| formula | space group | system | functional | calculated band gap [eV] | experiment |
|---|---|---|---|---|---|
| TlAsS2 | P21/c | on the r2SCAN+rVV10 structure | G₀W₀@HSE06 | 2.6 | band gap = 1.8 eV (lorandite) |